formula; system; functional; remark; result
α-cristobalite SiO2(101) with 4.9 single silanols per nm²; band of the Hf-Cl stretch of Cl bonded to Hf (one mode per cell) at the reacting site after the step Hf-O-H* + HfCl4 → Hf-O-HfCl3* + HCl (earlier: HfCl4 binds at O-H and loses Cl as HCl, then H2O replaces the grafted group's Cl with OH, releasing HCl (three times)), 1.6 nm² cell; rev-vdW-DF2; the product may have lower forms; ⟨d⟩ of the stretching bonds 2.395 angstrom
Si(100)-(2×1), with one H on each dimer atom; "band of the C-C stretch of CH3 bonded to C (mixed with the wag of CH2 bonded to C and Si; one mode per cell) at the reacting site after the step Si-H* + Si(nPr)(OMe)3 → Si-Si(nPr)(OMe)2* + MeOH, 1.2 nm² cell"; PBEsol; the product may have lower forms; ⟨d⟩ of the stretching bonds 1.520 angstrom
β-Si3N4(0001) surface terminated with 6.0 NH2 and 6.0 NH per nm²; band of the antisymmetric N-H stretch of NH2 bonded to Si (one mode per cell) at the reacting site after the step Mo(CO)6 → Mo(CO)5* + CO, computational cell 1.5 nm² in area; r2SCAN+rVV10; the product may have lower forms; "⟨d⟩ of the stretching bonds 1.013 angstrom; longitudinal Cartesian force constant between the bonded atoms 41.5 eV/Å²"
hydroxylated α-Al2O3(0001), with 15.3 bridging OH per nm²; band of the Mo-O stretch of O bonded to Al and Mo (one mode per cell) at the reacting site before the step O-H* + O-MoF5* → (O)2MoF4* + HF (earlier: MoF6 binds at O-H and loses F as HF), 1.4 nm² cell; PBEsol; -; ⟨d⟩ of the stretching bonds 1.763 angstrom